Crystal	Space group	Method	Magnetic moment per atom [μB/atom]
NiPt₄Al	Cmmm	r2SCAN	0.22
LaMnGe₃	I4mm	r2SCAN	0.00
LiCaUBr₆	P3̄1c	r2SCAN+U	0.33
Na₃Sc₂USe₆	C2/m	r2SCAN	0.25
Ag₂NiCl₆	Pnnm	r2SCAN+U	0.00
layered lithium chromium oxide	-	r2SCAN+U	0.00
CeBi₂O₄Te	P4/mmm	r2SCAN+U	0.01
Ni₉Sn₂Ge	P4/mmm	r2SCAN	0.04
Fr₂CrI₆	Fm3̄m	r2SCAN+U+rVV10	0.00
Mn(SO4)2·2H2O	P-1	r2SCAN+U+rVV10	0.18
Sr₂PuO₄	Pbam	r2SCAN+U	0.00
La2Cr3Si4	P21/c	r2SCAN	0.00
MnCuP	Pnma	r2SCAN	0.00
Cu9O2(SeO3)4Cl6	C2/m	r2SCAN	0.00
Zr4Co7Ge6	Im-3m	r2SCAN	0.06
CuTcF₇	C2/c	r2SCAN+U	0.00